First-principles data

[LAK on r2SCAN geometries] InGaZnO₄ (space group R3m) doped with 1.4×10²¹ cm⁻³ Sc on 11.1% of the In sites, Ga/Zn layer-ordered crystal, periodic neutral dopants, pristine r2SCAN cell, no SOC (remark: not checked against measurements): folding-corrected conduction band slope dE/dk relative to the undoped band's, at the energy one electron per dopant would fill up to = 0.98, fraction of spectral weight remaining in the unfolded conduction band at the one-electron-per-dopant filling level = 97 %, projection of the conduction band onto Sc atoms at the Fermi energy for one electron per dopant atom = 0.9 %, projection of the pristine host conduction band onto the atom the dopant replaces, at the Fermi energy assuming one electron per dopant = 2.9 %
[r²SCAN] 4H-silicon carbide in P6₃mc, #186, complex formed by a S atom occupying a C lattice site and H at an interstitial site, lowest-energy configuration for each charge state (remark: not checked against measurements): P_min (q = +1, E_F at VBM), lowest principal value of the elastic dipole tensor P_ij (P > 0 for expansion) = 15.7 eV, middle eigenvalue of the elastic dipole tensor, charge state +1, E_F at the valence band maximum (positive for lattice expansion) = 18.4 eV, maximum eigenvalue of the elastic dipole tensor P_ij for q = +1 and E_F = E_VBM (positive = expansive) = 19.0 eV
[rev-vdW-DF2] clean GaN(101̄0) slab, band of the symmetric C-H stretch of CH3 bonded to N (8 modes per cell) at the reacting site after the step Hf(NMe2)4 → Hf(NMe2)3* + NMe2*, cell area 1.0 nm² (remark: the product may have lower forms): ω_harm (intensity-weighted mean) = 2867 1/cm
[HSE] α-germanium monoselenide in Pnma, #62, Bi atom occupying a Se lattice site (remark: may be too deep; a charge may not be stable; not checked against measurements): ZPL (e⁻ capture at q = 0) = 0.95 eV, reorganization energy for electron capture by the q = 0 defect = 0.20 eV, mean phonon energy ħω for electron capture at q = 0 = 15 meV, lower bound on the Huang–Rhys factor S for electron capture in charge state 0 = 13.3, classical barrier for electron capture by multiphonon emission at a center of charge 0 = 0.72 eV, PL band maximum ħω_max for radiative capture of a CBM electron in charge state 0 = 0.75 eV